First-principles data

clean In2O3(111) (bixbyite, space group Ia-3), surface In atom (bonded to 5 O, and to O of the adsorbate; 0.9 Å below the adsorbate-free surface's top heavy atom) beside intact adsorbed acetic acid, 0.56 nm⁻² coverage; r2SCAN ΔSCF on r2SCAN+rVV10 geometries (remark: at best metastable, as a reacted form is lower); binding energy offset of the indium 3d5/2 photoemission peak from the substrate's own peak: -0.26 eV; ΔBE_initial(In 3d5/2) vs. substrate peak: -0.42 eV; core-hole screening contribution to the In 3d5/2 BE shift relative to the substrate signal: 0.16 eV
hexagonal-phase La2O3(0001), bare, band of the rock of CH3 bonded to Si (the higher in wavenumber of 2 such; 2 modes per cell) at the reacting site after the step SiMe3(NMe2) → SiMe3* + NMe2*, 1.2 nm² supercell; PBEsol (remark: not checked against measurements; the product may have lower forms; rough, from few k-points); infrared band strength per cell, summed over the two in-plane axes: 350 km/mol
interstitial O atom near the interface of an Al2O3 layer on Ge(001), 0.6 Å into the Ge from interface 2, the lower (001) face of Ge against Al2O3, bonded to 2 Ge at charge 0, bonded to 1 Al + 2 Ge at charge -2; HSE06 (remark: one site in one model; shallow levels aren't counted); most stable charge state over the full Ge bandgap: 0.00 e
O-covered ZrN(100) at a coverage of 1.2 O atoms/nm², starting from the clean surface, reaction H2O(g) → O(surface) + H2(g), surface unit cell of 0.84 nm²; RPBE//r2SCAN+rVV10 (remark: not checked against measurements; a rebuilt layer, which a real surface needn't reach); mean reaction energy between zero coverage and this coverage: -0.86 eV
beta-Ga2O3 [C2/m], C-H pair (C_O–H_i), at the O site with 3 Ga neighbors (average distance 1.91 Å), spin moment 1 μB in the +2 charge state and 0 μB in the +1 charge state, with the +1 charge state in a metastable structure; DD-r2SCAN (remark: it has rearranged away from the named sites; one charge is never the lowest (negative U); the host also self-traps holes; such values missed their lab check); emission linewidth at 0 K for hole capture by the +1 charge state: 0.50 eV
outward migration of oxygen at the Co/Si-terminated (100) surface of CoSi, least strongly bound atom of the O adlayer (5.1 nm⁻², 4 per cell), from its lowest-energy site within 2.15 Å below the surface to its lowest-energy adsorption site, other adatoms remaining on the surface; RPBE + harmonic transition-state theory on rescaled rev-vdW-DF2 geometries and vibrations (remark: not checked against measurements; rough, as the saddle is mainly a motion of other atoms; the saddle leads to a state with another adatom moved); log10 k (k in s⁻¹) at 200 °C: 11.7; log10 k (k in s⁻¹) at 300 °C: 12.0; log10 k (k in s⁻¹) at 400 °C: 12.1
BN [F-43m], Ru dopant on a B site (RuB), net charge +1 e; PBEsol (partly with r2SCAN force constants) + T-matrix (remark: not checked against measurements; the defect's scattering is probably a little low; a charged defect's resonance can depend on the cell's size; from a small supercell, whose images affect the defect strongly); ν_res, lowest resonant scattering frequency of phonons, sharp or broad, from phase shifts: 4.9 THz
polar orthorhombic (Pca21) ZrO2 with Si on 3.12% of the cation sites and Ce on 3.12% of the cation sites, stress-free, one quasi-random Zr30SiCeO64 cell, single domain, axis 1 the long one and 3 along the polarization as counted from fluorite; PBEsol (remark: not checked against measurements); stress-form piezoelectric constant (e33): -1.72 C/m2; stress-form piezoelectric constant (e31): -1.72 C/m2; stress-form piezoelectric constant (e32): -1.85 C/m2; stress-form piezoelectric constant (e15): -0.29 C/m2; stress-form piezoelectric constant (e24): 0.95 C/m2
MoSi2 [I4/mmm], interstitial H (H_i) diffusion; PBEsol on rescaled r2SCAN geometries (remark: not checked against measurements); energy barrier to diffusion parallel to the (001) plane uncorrected for zero-point vibrations: 0.42 eV; Em in the (001) plane (incl. r2SCAN ZPE): 0.42 eV
zincite (ZnO), N-Zn pair (N_O–Zn_i), charge +1, C1 symmetry, local vibrational mode: the highest of 3 found about its light atoms, mainly a stretch of Zn-N; r2SCAN; proportion of the vibrational mode's kinetic energy localised on the nitrogen of the defect: 0.82; kinetic energy fraction of the mode localized on a Zn neighbor at 1.93 Å from the defect N: 0.07; vibration angle of the defect's N atom with respect to the c-axis: 70 degrees
zinc-blende GaAs, As self-interstitial (As_i), net spin moment: 1 μB for charge 0, 0 μB for charge -1, metastable defect configuration for charge 0; r2SCAN (remark: such barriers missed their lab check, and real ones can be far lower); classical activation energy for electron capture at charge 0, from the CC diagram: 0.01 eV; Marcus barrier for electron capture in charge state 0: 0.00 eV; ΔEb for h⁺ capture (Marcus), initial charge state -1: 0.18 eV
Ti at the Σ3 (112)[1-10] symmetric tilt grain boundary in fcc Rh, substituting for Rh, 5.65 solute atoms per nm²; LAK + Landauer transport (remark: the same calculation in r2SCAN missed its lab check on pure metals' clean boundaries; may not be converged); excess specific resistance relative to the clean boundary: 0.216 fΩ m²; Sharvin-corrected specific resistance: 0.564 fΩ m²; mean electron reflectance: 56.8 %; Landauer–Büttiker conductance per unit area: 1.008 ×10¹⁵ S/m²
SiGe etching by aqueous HF2⁻ plus NH4⁺ (cluster GeH2(OH)-SiH3, Ge-Si bond broken), reactants plus 3 explicit H2O, preformed etchant complex conc. 1 M, associative mechanism, alt. to lowest path found; ωB97M-V/SMD//B3LYP-D4 (remark: this method missed its lab check; rough, as a constrained structure stands in for a saddle; ωB97M-V's barriers for Ge and SiGe are far above those from measured etch rates); Gibbs free energy of activation ΔG‡ at 25 °C for the greatest climb from the reactants or any previously reached minimum: 151.2 kJ mol⁻¹
wurtzite Al0.75Sc0.25N doped with O (6.25% of anion sites), charge-compensated by cation vacancies (2.08% of cation sites), (0001) thin film, +1% epitaxial strain, one Al35Sc12N45O3 SQS supercell, lowest unconstrained path found for ferroelectric switching of 48 f.u.; r2SCAN+rVV10 (remark: not checked against measurements); energy barrier for polarization reversal: 63.4 meV per formula unit
monoclinic HfO2, C-Sr pair (CO–SrHf), charge -1, spin 1/2, on the O site with 3 Hf at a mean 2.08 Å, about C1 symmetry, nucleus: Hf with 6 O at 2.02 to 2.29 Å and 1 C at 2.25 Å, 2.25 Å from the atom with the most spin; HSE06; net unpaired spin inside the atomic Voronoi polyhedron: 0.011 electrons; net s-electron spin within the atom's projector augmented-wave sphere: -0.001 electrons; d-projected spin magnetization within the atom's PAW sphere: 0.006 electrons
[AsO(C2H4NO2)2(OH)2]- in aqueous media, trigonal bipyramidal, singlet, ligand bound by 2 amine N; ligand, in any protonation state: glycinate; ωB97M-V/SMD//B3LYP-D4 with 12 explicit outer waters; net intrinsic atomic orbital charge of the outer-sphere water molecules: -0.39 e
bare Si(111), with adatoms and rest atoms (2×2), Al atom (in CH3AlCl; bonded to C and Cl, and to 2 Si of the surface) of reacted AlMe2Cl (split into CH3AlCl (on Si) and CH3 (on Si)), coverage 0.65 per nm²; r2SCAN ΔSCF on r2SCAN+rVV10 geometries (remark: not checked against measurements; the real surface's full reconstruction is left out; other products may be lower); Al 2p3/2 core-level shift with respect to Al bound to 2 C and Cl in gaseous dimethylaluminum chloride: -2.23 eV; initial-state Al 2p3/2 CLS vs. Al bonded to 2 C and Cl in gas-phase AlMe2Cl: 0.65 eV; ΔEFS(Al 2p3/2) vs. Al(2 C, Cl) in AlMe2Cl(g): -2.88 eV
the aqueous cleavage of the Ge-Si bond of Ge(SiH3)2(OH)-SiH3 (a cluster model of SiGe) by water (helped by NH3), 3 further explicit waters, etchant at 1 mol/L, associative path; ωB97M-V/SMD//B3LYP-D4 (remark: this method missed its lab check; the change with temperature is unreliable; ωB97M-V's barriers for Ge and SiGe are far above those from measured etch rates); Gibbs free energy of activation ΔG‡ at 80 °C for the greatest climb from the reactants or any previously reached minimum: 137.2 kJ mol⁻¹; log10(k_Eyring/s⁻¹) per bond at 80 °C with 1 mol/L etchant: -7.4
a-InGaO (In:Ga = 1:2), O atom (bonded to 3 Ga; 2.11 Å from the defect) at an O vacancy holding one H (charge +1; as H on metal; the missing O was bonded to 1 In and 2 Ga; nearest metals Ga at 1.8 Å, Ga at 1.9 Å, In at 2.1 Å, Ga at 3.0 Å and Ga at 3.3 Å); LAK on r2SCAN geometries (remark: such values missed their lab check; a learned potential made the glass); ¹⁷O quadrupolar coupling constant C_Q: 4.50 MHz
uncovered (111) face of iridium, band of the twist of CH2 bonded to C and Ir (mixed with the rock of CH3 bonded to C; one mode per cell) at the reacting site after the step ZnEt* → Zn* + Et* (earlier: ZnEt2 dissociates at its bond to Et), 1.0 nm² supercell; rev-vdW-DF2 (remark: not checked against measurements; the product may have lower forms); IIR per cell (E ⊥ surface): 0.1 km/mol
antiparallel bilayer of WGe2N4 in AbBcBbA BaAcAaB stacking, stacking written from the bottom layer up, anion sites capitalized; optB86b-vdW (remark: not checked against measurements); VBM relative to the vacuum level above: -5.404 eV; conduction band minimum relative to the top vacuum level: -4.189 eV
Ba-substituted Ruddlesden-Popper Sr4Ti3O10 (2 Ba on Sr sites per 2 f.u.), minimum-energy arrangement found, unstressed, space group I4mm, Ruddlesden-Popper parent axes a ≤ b; LDA (remark: the same calculation in PBEsol on the r2SCAN+rVV10 structure missed its lab check); a-axis high-frequency permittivity ε∞: 5.85; electronic dielectric constant ε∞ along b: 5.85; high-frequency relative permittivity parallel to the c axis: 5.60
t-phase HfO2 (space group P42/nmc) with 6.25 cation% Sc and 6.25 cation% V, 0 GPa, Hf28Sc2V2O64 quasirandom supercell, single configuration; HSE06 (remark: the same calculation in r2SCAN+rVV10 missed its lab check; the tetragonal cell is distorted, and is tetragonal only on average; the cell is held, and may deform if free); tr(ε^S)/3 (static, relative): 54.5; minimum principal value of the static relative permittivity tensor at fixed strain: 21.7; second-largest principal static permittivity at constant strain: 41.4; ε_max^S (static, largest principal value): 100.3
gaseous AlI2, name: aluminium diiodide; binary-encounter-Bethe (BEB) theory on G0W0 levels//ωB97X-D3(BJ) (remark: this method missed its lab check); peak value of the total electron ionisation cross-section Q_ion: 14.8 Å²